Crystal, Symmetry, Case, Functional, net magnetic moment μ [μB per atom]
Fe2C, Pnnm, "(001) facet, 7.0 Å slab", GGA-PBEsol, 1.15
Co3Fe2Ni, Pmm2, "(110) surface, 8.1 Å film", GGA-PBE, 1.83
MnS, Fm-3m, -, GGA-PBEsol, 1.83
Fe2CoNiB2, Fmm2, "(110) surface, 7.1 Å film", r²SCAN, 1.08